- clean Ru(0001), surface Ru atom (bonded to 9 Ru, and to C of the adsorbate; level with the adsorbate-free surface's top heavy atom) beside intact adsorbed CF3, adsorption density 0.99 nm⁻²: r2SCAN ΔSCF on r2SCAN+rVV10 geometries (remark: its lab check passed, but had no case like this) BE(Ru 3d5/2) relative to the Fermi edge with single-line experimental calibration 279.76 eV, Ru 3d5/2 CLS relative to the substrate component -0.24 eV, Ru 3d5/2 BE shift from the substrate line (initial-state part only) -0.27 eV, relaxation contribution to the Ru 3d5/2 chemical shift with respect to the substrate peak 0.03 eV